Simulation summary

Li8O2Br3Cl (space group Amm2, No. 38)
functional: DFT-PBEsol
ΔH_mix relative to Li4OBr2 (I4/mmm) and Li4OCl2 (I4/mmm): 3.412 meV atom⁻¹
harmonic average of the effective mass of holes over crystal directions: 1.571 m_e